4H-silicon carbide, F-Sc pair (F_{i}–Sc_{Si}), ground-state structure at each charge state q
functional: HSE06
remark: not checked against measurements
change in formation energy at a hydrostatic volume change of -1.5% (charge +1, Fermi level at the valence band top): 408 meV
change in formation energy at a hydrostatic volume change of +1.5% (charge +1, Fermi level at the valence band top): -397 meV
change in formation energy at -2% biaxial strain in the (001) plane (charge +1, Fermi level at the valence band top): 876 meV
change in formation energy at +2% biaxial strain in the (001) plane (charge +1, Fermi level at the valence band top): -709 meV
change in formation energy at -1% strain under uniaxial stress along [100] in the most favourable orientation (charge +1, Fermi level at the valence band top): 212 meV
change in formation energy at +1% strain under uniaxial stress along [100] in the most favourable orientation (charge +1, Fermi level at the valence band top): -133 meV

alpha-quartz silica in P3_221, Sn-Ga pair (Sn_{Si}–Ga_{Si}), ground-state structure at each charge state q
functional: HSE06
remark: the pair may not be bound; not checked against measurements
change in formation energy at a hydrostatic volume change of -1.5% (charge -1, Fermi level at the valence band top): 71 meV
change in formation energy at a hydrostatic volume change of +1.5% (charge -1, Fermi level at the valence band top): -67 meV
change in formation energy at -2% biaxial strain in the (001) plane (charge -1, Fermi level at the valence band top): 206 meV
change in formation energy at +2% biaxial strain in the (001) plane (charge -1, Fermi level at the valence band top): -204 meV
change in formation energy at -1% strain under uniaxial stress along [100] in the most favourable orientation (charge -1, Fermi level at the valence band top): 22 meV
change in formation energy at +1% strain under uniaxial stress along [100] in the most favourable orientation (charge -1, Fermi level at the valence band top): -90 meV

wurtzite zinc oxide, N-Cu pair (N_{O}–Cu_{Zn}), ground-state structure at each charge state q
functional: HSE06
remark: not checked against measurements
change in formation energy at a hydrostatic volume change of -1.5% (charge 0): 1 meV
change in formation energy at a hydrostatic volume change of +1.5% (charge 0): -4 meV
change in formation energy at -2% biaxial strain in the (001) plane (charge 0): 13 meV
change in formation energy at +2% biaxial strain in the (001) plane (charge 0): -29 meV
change in formation energy at -1% strain under uniaxial stress along [100] in the most favourable orientation (charge 0): -22 meV
change in formation energy at +1% strain under uniaxial stress along [100] in the most favourable orientation (charge 0): -27 meV

β-Ga2O3 in C2/m, Zr on Ga's site next to interstitial H, in its lowest form at each charge
functional: HSE06
remark: the pair may not be bound; not checked against measurements
change in formation energy at a hydrostatic volume change of -1.5% (charge +2, Fermi level at the valence band top): 199 meV
change in formation energy at a hydrostatic volume change of +1.5% (charge +2, Fermi level at the valence band top): -195 meV
change in formation energy at -2% biaxial strain in the (001) plane (charge +2, Fermi level at the valence band top): 358 meV
change in formation energy at +2% biaxial strain in the (001) plane (charge +2, Fermi level at the valence band top): -160 meV
change in formation energy at -1% strain under uniaxial stress along [100] (charge +2, Fermi level at the valence band top): 33 meV
change in formation energy at +1% strain under uniaxial stress along [100] (charge +2, Fermi level at the valence band top): -29 meV